Computed values

Q: What does GGA-PBEsol give for an atomically thin sheet of TiSnS2Se2?
A: The density of states within about 0.4 eV of the Fermi level is 0.251 states/eV per atom.

Task: estimate the GGA-PBEsol result for B1 InN (remark: doubtful).
Answer: density of states within about 0.4 eV of the Fermi level 0.044 states/eV per atom

Task: estimate the r²SCAN result for In2Al2Ga4As5N3 (Pm).
Answer: density of states within about 0.4 eV of the Fermi level 0.059 states/eV per atom and energy of mixing from In2Ga6As5N3 and In2Al6As5N3 in the Pm structure 19.85 meV/atom

Q: What does r2SCAN+rVV10 give for substitutional tungsten on the molybdenum site (W_Mo) in MoRu (P-6m2) (1 out of 18)?
A: The density of states within about 0.4 eV of the Fermi level is 0.880 states/eV per atom.

Q: What does GGA-PBEsol give for YFeNiPt3 (P-6m2)?
A: The density of states within about 0.4 eV of the Fermi level is 1.011 states/eV per atom, the spin polarisation near the Fermi level is -18.83 % and the largest spin moment on one atom is 2.619 μB.

Q: What does GGA-PBEsol give for Zr4CuHg (P4/mmm)?
A: The density of states within about 0.4 eV of the Fermi level is 0.833 states/eV per atom.

Task: estimate the GGA-PBE result for Sn6Ge3Si5 (P1).
Answer: density of states within about 0.4 eV of the Fermi level 0.110 states/eV per atom

Task: estimate the LDA result for a neutral missing zinc atom (V_Zn) in MoSi2-type Ti2Zn (27 atoms/cell).
Answer: density of states within about 0.4 eV of the Fermi level 0.963 states/eV per atom

Task: estimate the r²SCAN result for substitutional cobalt on the chromium site (Co_Cr) in Mo3CrN4 (P-3m1) (1 out of 4).
Answer: density of states within about 0.4 eV of the Fermi level 0.333 states/eV per atom, spin polarisation near the Fermi level -7.79 %, net spin moment of the cell 10.66 μB and largest spin moment on one atom 2.345 μB

Q: What does LDA give for a neutral Se vacancy (site 1 of 4) in Sn3GeSe8 (C2/m) (24-atom cell)?
A: The density of states within about 0.4 eV of the Fermi level is 0.233 states/eV per atom.

Q: What does GGA-PBEsol give for a neutral missing tantalum atom (V_Ta) (site 3 of 3) in ZrTa2C3 (P2/m) (24 atoms/cell)?
A: The density of states within about 0.4 eV of the Fermi level is 0.253 states/eV per atom.

Task: estimate the GGA-PBE result for Mo.
Answer: density of states within about 0.4 eV of the Fermi level 0.650 states/eV per atom, shear modulus (Hill average) 118.0 GPa, Young's modulus (Hill average) 307.4 GPa, elastic constant C11 461.3 GPa, elastic constant C12 159.2 GPa and elastic constant C44 99.94 GPa
Experiment gives Mo (Im-3m) a shear modulus of 120 GPa (polycrystal, arc-cast), a Young's modulus of 329 GPa (fibre), a C11 of 463.7 GPa (single crystal, 273 K), a C12 of 176 GPa (bcc, single crystal, 298 K) and a C44 of 110 GPa (single crystal, 293 K, ultrasonic).

Task: estimate the r²SCAN result for substitutional hafnium on the barium site (Hf_Ba) in BaMg2Zn2Si3 (P-4m2) (1 out of 4).
Answer: density of states within about 0.4 eV of the Fermi level 0.222 states/eV per atom

Task: estimate the GGA-PBEsol result for substitutional boron on the carbon site (B_C) (site 5 of 5) in Ge3Si5C5Sn3 (Pm) (with 10% boron).
Answer: density of states within about 0.4 eV of the Fermi level 0.144 states/eV per atom

Task: estimate the GGA-PBE result for W3Re (Pm-3n) (remark: doubtful).
Answer: density of states within about 0.4 eV of the Fermi level 0.714 states/eV per atom

Task: estimate the optB86b-vdW result for substitutional bismuth on the tin site (Bi_Sn) in SnPtSe4 (P-3m1) (1 out of 4).
Answer: density of states within about 0.4 eV of the Fermi level 0.265 states/eV per atom

Q: What does GGA-PBE give for Hf2CN (C2)?
A: The density of states within about 0.4 eV of the Fermi level is 0.218 states/eV per atom.

Q: What does SCAN give for B2 NiAl (Pm-3m)?
A: The density of states within about 0.4 eV of the Fermi level is 0.424 states/eV per atom.

Q: What does GGA-PBE give for a neutral silicon self-interstitial (Si_i) in Co4NiSi10 (C2/m) (45 atoms/cell)?
A: The density of states within about 0.4 eV of the Fermi level is 0.232 states/eV per atom.

Q: What does r²SCAN give for TaWAs2 (Pmm2)?
A: The density of states within about 0.4 eV of the Fermi level is 0.377 states/eV per atom.

Task: estimate the r²SCAN result for a neutral Ta-on-Mo antisite in TaWMoN3 (R3) (24-atom cell).
Answer: density of states within about 0.4 eV of the Fermi level 0.425 states/eV per atom

Task: estimate the GGA-PBEsol result for substitutional arsenic on the selenium site (As_Se) in a sheet of NbSe2 (with 5.56% arsenic) (remark: doubtful: the cells may differ in a second way, such as a distortion that only some of them made, so their differences needn't come from the stated change).
Answer: density of states within about 0.4 eV of the Fermi level 0.670 states/eV per atom

Q: What does r²SCAN give for a neutral missing carbon atom (V_C) (site 1 of 4) in MoSi3C4 (P3m1) (32 atoms/cell) (remark: doubtful: the average over energy may be far from the value at the Fermi level itself, and can even change the other way)?
A: The density of states within about 0.4 eV of the Fermi level is 0.298 states/eV per atom.

Task: estimate the WC result for VMoCoNi3 (C2).
Answer: density of states within about 0.4 eV of the Fermi level 0.991 states/eV per atom